First-principles data

1. PtPd3 in #221, same cell size and shape as PtNi3: rSCAN density of states within about 0.2 eV of the Fermi level 1.344 states/eV per atom, mean Fermi velocity 3.811 10⁵ m/s
2. La2SH4 in #166: r2SCAN+SOC calculated band gap 2.43 eV
3. K2TaRuO6 in #225: DFT (PBEsol) (remark: not the ground state; doubtful) formation energy -2.02 eV per atom
4. AlBN2 in #6: rev-vdW-DF2 lowest optical phonon at the zone centre (negative if imaginary) 273.5 cm⁻¹